formula  symmetry  functional  formation enthalpy [eV atom⁻¹]  measured
tantala  #55  r²SCAN  -2.97  Ta2O5 (phase not stated): formation enthalpy = -489 kcal/mol, or -3.029 eV/atom (298 K)